Calculated properties

charge-compensated Li-doped tetragonal Hf0.5Zr0.5O2 (P42/nmc) with Li on 6.25% of cation sites and vacancies on 4.69% of O sites, stress-free, one quasi-random Hf15Zr15Li2O61 cell by HSE06 (remark: not checked against measurements; the tetragonal cell is distorted, and is tetragonal only on average; nearer to cubic than to tetragonal) => shortest axis of the pseudocubic unit cell 5.096 Å, median of the three pseudocubic lattice parameters 5.101 Å, longest cell edge in the pseudocubic setting 5.126 Å
Ir(CH2CHCHCH2) adsorbed on Ir(100) by RPBE//rev-vdW-DF2 (remark: the same calculation in rev-vdW-DF2 missed its lab check) => formation energy referenced to solid Ir and gas-phase CH4 and H2 3.94 eV
Mo2C (Pbcn), B migration by the interstitial mechanism by r2SCAN+rVV10 on rescaled r2SCAN geometries (remark: not checked against measurements) => classical (010) in-plane migration barrier (no ZPE) 2.59 eV, energy barrier to diffusion parallel to the (010) plane with zero-point vibrational energy from r2SCAN 2.58 eV
c-BN, complex of a silicon dopant on a boron site and a carbon dopant on a nitrogen site, charge +1, spin 1/2, about C3v symmetry, nucleus: N with 4 B at 1.56 Å, 4.95 Å from the atom with the most spin, mean of 3 alike by DD-PBE0 on HSE06 geometries (remark: probably depends on the cell's size) => ¹⁴N Fermi contact hyperfine constant 0.93 MHz, ¹⁴N dipolar HFCC A_dip (A∥ = A_iso + 2A_dip) 0.96 MHz, ¹⁴N nuclear quadrupole coupling constant 0.10 MHz, net spin within the atom's Voronoi cell 0.014 electrons
amorphous mixed oxide of indium, gallium and zinc in the atomic proportions 2:1:3, hydroxyl's O at interstitial H (charge +1) by LAK with a full core hole on r2SCAN geometries (remark: such values missed their lab check; a learned potential made the glass; some sites include a lasting rearrangement of the glass) => spread (1 s.d.) of the shift in the centre of gravity of the O K-edge absorption among 29 sites 0.25 eV, O K-edge absorption centroid shift relative to the same atom without the defect, averaged over the 8 sites coordinated by 2 In and 1 Zn 1.02 eV, mean change in the first moment of the O K-edge absorption spectrum of each atom on introducing the defect, over the 3 O atoms bonded to 3 In 1.12 eV, ΔE_centroid(O K-edge), defect minus pristine at the same atom, mean of 5 sites bonded to 1 In, 1 Ga and 1 Zn 0.83 eV, O K-edge absorption centroid shift relative to the same atom without the defect, averaged over the 5 sites coordinated by 1 In and 2 Zn 1.18 eV, mean change in the first moment of the O K-edge absorption spectrum of each atom on introducing the defect, over the 5 O atoms bonded to 3 Zn 0.93 eV
α-Al2O3, complex of an oxygen vacancy and a lanthanum dopant on an aluminum site, charge -1, spin 1/2, about C1 symmetry, nucleus: Al with 5 O at 1.87 to 2.06 Å, 2.96 Å from the atom with the most spin by HSE06 (remark: the isotropic part lacks core polarization) => isotropic ²⁷Al HFCC -45.8 MHz, b(²⁷Al) = (A∥ − A_iso)/2 1.73 MHz
a-Ga-Zn-O (cation ratio Ga:Zn = 1:1), Zn atom (bonded to 6 O; to 5 O without the defect; 2.46 Å from the defect) at interstitial H (charge -1; as a hydroxyl; nearest metals Zn at 2.2 Å, Zn at 2.5 Å, Ga at 2.7 Å, Ga at 2.8 Å and Ga at 3.0 Å) by r²SCAN (remark: such values missed their lab check; a learned potential made the glass; metals trap two of the electrons) => C_Q(⁶⁷Zn) 23.3 MHz, asymmetry parameter η of the electric field gradient tensor 0.19
reaction Al(dmap)* → Al* + dmap* on Al-terminated NiAl(100), dmap: 1-dimethylamino-2-propoxide by harmonic transition-state theory on RPBE//rev-vdW-DF2 (remark: DFT didn't follow the whole path) => log10 kf(200 °C) in s⁻¹ -0.1, log10 kf(300 °C) in s⁻¹ 2.1, log10 kf(400 °C) in s⁻¹ 3.7, log10 of the reverse reaction rate per site in s⁻¹ at unit coverages and 300 °C 1.7
fivefold site of FeF3(01-12), reaction Fe(hfac)* + 2 F* → Fe vacancy + FeF2(hfac)(g) at a top Fe atom (originally bonded to 5 F), 1.33 nm² cell by ωB97M-V//r2SCAN+rVV10 (remark: not checked against measurements) => desorption energy (E_des) of the etch product 4.95 eV
aqueous-phase [In(C2H3O2)3(H2O)3], octahedral, singlet, ligand bound by 3 carboxyl O; ligand, in any protonation state: acetate by B3LYP-D4/C-PCM with no outer waters => shortest In–O(carboxyl) bond length 2.160 Å, longest In–O(carboxyl) bond length 2.165 Å, d_min(In–OH2) 2.227 Å, longest In–O(H2O) bond 2.232 Å
aqueous [Cd(C2O4)2(H2O)2]²⁻, distorted octahedral, singlet, ligand bound by 4 carboxyl O; ligand, in any protonation state: oxalate by ωB97M-V/SMD//B3LYP-D4 with no outer waters => ε_HOMO -9.389 eV, lowest unoccupied MO energy (orbital may be spatially diffuse) 0.677 eV, solvation free energy (continuum model) -890.4 kJ mol⁻¹, dipole moment about the center of mass 21.65 D
amorphous In-Ga oxide (In:Ga = 2:1), O atom (bonded to 4 In; 3.00 Å from the defect) at interstitial H (charge -1; as H on metal; nearest metals Ga at 1.5 Å, In at 2.5 Å, Ga at 2.6 Å, Ga at 3.1 Å and In at 3.4 Å) by LAK on r2SCAN geometries (remark: such values missed their lab check; a learned potential made the glass; usually not the lowest form at this charge; includes a lasting rearrangement of the glass) => ¹⁷O NMR quadrupolar coupling parameter C_Q 2.88 MHz
β-Ga2O3 (C2/m), Be on Ga's site next to In on Ga's site, charge +1, spin 1, on the Ga site with 4 O at a mean 1.84 Å and the Ga site with 6 O at a mean 2.00 Å, about C1 symmetry, nucleus: O with 1 Be at 1.76 Å, 1 Ga at 2.16 Å and 1 In at 2.26 Å, with the most spin by r2SCAN on HSE06 geometries => e²qQ/h for ¹⁷O -11.9 MHz, net spin within the atom's Voronoi cell 0.827 electrons
HBr adsorbed at the bare (110) facet of GaSb, coverage 0.63 per nm², intact by HSE06-D3//r2SCAN+rVV10 (remark: the same calculation in r2SCAN+rVV10 missed its lab check; at best metastable, as a reacted form is lower in r2SCAN+rVV10) => electronic adsorption energy ΔE_ads, exothermic negative -0.44 eV
amorphous-state ZrF4, ligand transfer F* + Hhfac → hfac* + HF, which hands hfac to a top Zr atom (originally bonded to 6 F), 1.39 nm² cell by RPBE//r2SCAN+rVV10 (remark: not checked against measurements; one site of one small amorphous model) => initial-state adsorption energy E_ads (negative values indicate binding) 0.47 eV, energy change from the separated reactants to the products as adsorbed, desorption not included 1.13 eV, E_rxn for the most stable form of the surface found, isolated reactants to isolated products 0.64 eV
amorphous In-Ga-Zn oxide (In:Ga:Zn = 10:1:1), O atom (neighbours In at 2.06 Å (which has 5 O), In at 2.09 Å (6 O), In at 2.09 Å (6 O); 2.95 Å from the defect) at an O vacancy (charge 0; the missing O was bonded to 4 In; nearest metals In at 1.7 Å, In at 2.0 Å, In at 2.5 Å, In at 2.9 Å and Zn at 3.7 Å) by HSE06 ΔSCF on r2SCAN geometries (remark: not checked against measurements; a learned potential made the glass) => O 1s BE shift vs. mean O BE of the defect-free film -0.02 eV
HfC (Fm-3m, No. 225), F trapped at a vacancy of Hf, F next to 5 Hf and 1 C, host C displaced off the lattice sites, including the vacancy's formation, F taken from HF with release of H2, removed Hf referred to the pure element by r²SCAN (remark: not checked against measurements) => solution energy without ZPE correction 6.52 eV, ZPE-corrected solution energy 6.45 eV
a-In-Ga-O (cation ratio In:Ga = 1:5), O atom (bonded to 1 In and 2 Ga; 3.83 Å from the defect) at an O vacancy holding one H (charge +1; as H on metal; the missing O was bonded to 3 Ga; nearest metals Ga at 1.8 Å, Ga at 2.0 Å, Ga at 2.1 Å, Ga at 3.1 Å and Ga at 3.6 Å) by HSE06 on r2SCAN geometries (remark: such values missed their lab check; a learned potential made the glass) => ¹⁷O NMR quadrupolar coupling parameter C_Q 4.95 MHz
reaction C2H2* → 2 CH* on Si-terminated ZrSi2(021) (axes c < a < b) by rev-vdW-DF2 => carbon–carbon distance in the transition structure (bond being broken) 2.15 Å, magnitude of the imaginary vibrational wavenumber at the saddle point, slab kept rigid 320 cm^-1, Bader charge on the adsorbate in the transition state (net) -2.54 e, ZPE difference between transition state and initial state -0.11 eV
HfZrO4 (Pc), interstitial N, net spin 0 μB at charge +5 and 1 μB at charge +4, in a metastable form at charge +4 by HSE06 (remark: one charge is never the lowest (negative U); an unsure charge correction; a lower structure may be missing; the host also self-traps holes; such energies were too low in their lab check) => E_abs for hole photoemission to the valence band from q = +5 (vertical) 5.08 eV
a-In-Ga-O (cation ratio In:Ga = 1:1), O atom (bonded to 3 In; 3.19 Å from the defect) at an O vacancy holding one H (charge +1; as H on metal; the missing O was bonded to 3 In and 1 Ga; nearest metals In at 2.0 Å, In at 2.1 Å, Ga at 2.4 Å, In at 2.6 Å and In at 3.8 Å) by r²SCAN (remark: not checked against measurements; a learned potential made the glass; without the cell's charged background, about 0.2 eV higher per unit of positive charge; with the core hole its sign may differ) => O 1s binding energy shift in the initial-state approximation, relative to the O mean in the pristine film 0.11 eV, O 1s binding energy shift in the initial-state approximation, relative to the same atom without the defect -0.08 eV
a-In-Zn-O (cation ratio In:Zn = 5:1), In atom (with a share of the trapped electrons; neighbours O at 2.05, 2.19 and 2.34 Å; nearest metal In at 2.97 Å; 2.4 Å from the defect) at interstitial H (charge -1; as a hydroxyl; nearest metals Zn at 2.2 Å, In at 2.4 Å, In at 2.5 Å, In at 2.7 Å and In at 3.1 Å) by r²SCAN (remark: not checked against measurements; a learned potential made the glass; the structure isn't a minimum in HSE06; it may ionize in a larger cell; metals trap two of the electrons, and in HSE06 such forms are almost never as stable as charge +1; includes a lasting rearrangement of the glass; without the cell's charged background, about 0.2 eV higher per unit of positive charge; with the core hole its sign may differ) => In 1s binding energy shift in the initial-state approximation, relative to the In mean in the pristine film 0.40 eV, In 1s binding energy shift in the initial-state approximation, relative to the same atom without the defect 0.43 eV
Mn diffusion along the (11-21)[1-100] symmetric tilt grain boundary in hcp Ru by PBEsol (remark: the same calculation in r2SCAN missed its lab check) => vacancy-mediated migration barrier of substitutional Mn on Ru sites along [1-100], as an Mn–vacancy pair 1.28 eV, vacancy-mediated migration barrier of substitutional Mn on Ru sites along [11-2-6], as an Mn–vacancy pair 1.28 eV
the gas-phase ligand exchange ScHCl2 + BH3 → ScH2Cl + BH2Cl by ωB97M-V//ωB97X-D3(BJ) (remark: not checked against measurements) => reaction enthalpy ΔHr (298 K) 124.0 kJ mol⁻¹, reaction free energy ΔG at 100 °C and 1 bar 119.5 kJ mol⁻¹, reaction free energy ΔG at 200 °C and 1 bar 118.1 kJ mol⁻¹, reaction free energy ΔG at 300 °C and 1 bar 116.6 kJ mol⁻¹, reaction free energy ΔG at 400 °C and 1 bar 115.0 kJ mol⁻¹
a-In-Zn-O (cation ratio In:Zn = 1:2), O atom (bonded to 2 In and 2 Zn; 3.78 Å from the defect) at interstitial H (charge -1; as a hydroxyl; nearest metals Zn at 2.2 Å, In at 2.5 Å, Zn at 2.5 Å, Zn at 2.6 Å and Zn at 2.7 Å) by HSE06 on r2SCAN geometries (remark: such values missed their lab check; a learned potential made the glass; it may ionize in a larger cell; metals trap two of the electrons, and in HSE06 such forms are almost never as stable as charge +1; includes a lasting rearrangement of the glass; the sign means little, as η is near 1) => ¹⁷O NMR quadrupolar coupling parameter C_Q -2.16 MHz
amorphous mixed oxide of indium, gallium and zinc in the atomic proportions 4:2:3, Zn atom (bonded to 5 O; to 4 O without the defect; 3.23 Å from the defect) at an O vacancy holding one H (charge -1; as H on metal; the missing O was bonded to 1 In, 1 Ga and 2 Zn; nearest metals Zn at 1.6 Å, Ga at 1.7 Å, Zn at 2.0 Å, In at 2.6 Å and Zn at 3.2 Å) by HSE06 on r2SCAN geometries (remark: such values missed their lab check; a learned potential made the glass; it may ionize in a larger cell; metals trap two of the electrons, and in HSE06 such forms are almost never as stable as charge +1) => C_Q(⁶⁷Zn) 37.6 MHz
gas-phase reaction Ga(C2H5)2Cl + HCl → Ga(C2H5)Cl2 + C2H6 by ωB97M-V//ωB97X-D3(BJ) => κ_Eck at 100 °C for the highest-lying TS 2, κ_Eck at 200 °C for the highest-lying TS 1.5, κ_Eck at 300 °C for the highest-lying TS 1.3, κ_Eck at 400 °C for the highest-lying TS 1.2
La,Ta-codoped polar orthorhombic HfO2 (Pca2₁) with 6.25% La and 6.25% Ta on the cation sites, (001) film at -2% biaxial strain, one quasi-random Hf28La2Ta2O64 cell, uniform polarization reversal with the polar and spacer layers swapping roles by r2SCAN+rVV10 (remark: this method missed its lab check; real films switch at far lower fields) => homogeneous-switching coercive field from the path's steepest slope, forward 15.6 MV/cm, homogeneous-switching coercive field from the path's steepest slope, backward 16.7 MV/cm
wurtzite GaN (P6_3mc, No. 186), nitrogen on the gallium site, charge +3, Cs symmetry, local vibrational mode: the 3rd highest of 6 by PBEsol at r2SCAN's lattice => vibrational frequency in the harmonic approximation 868 cm^-1
wurtzite-type ZnO with sodium substituted on 4.17% and yttrium on 4.17% of the cation sites, stress-free, one quasi-random Zn44Na2Y2O48 cell, lowest unconstrained path found for polarization reversal in 48 formula units by HSE06 on r2SCAN+rVV10 geometries (remark: not checked against measurements) => polarization switching barrier 49.6 meV per formula unit
gaseous Rh(CO)(N2), name: carbonyl(dinitrogen)rhodium by binary-encounter-Bethe (BEB) theory on G0W0 levels//ωB97X-D3(BJ) (remark: not checked against measurements) => peak total electron-impact ionisation cross-section 13.0 Å², electron energy at which the ionization cross section peaks 82 eV
monoclinic ZrO2, complex of interstitial hydrogen and an yttrium dopant on a zirconium site, charge -1, spin 1/2, about C1 symmetry, nucleus: Y with 7 O at 2.16 to 2.36 Å, part of the defect, 4.25 Å from the atom with the most spin by PBEsol on HSE06 geometries (remark: this charge is never the stable one) => net spin within the atom's Voronoi cell 0.000 electrons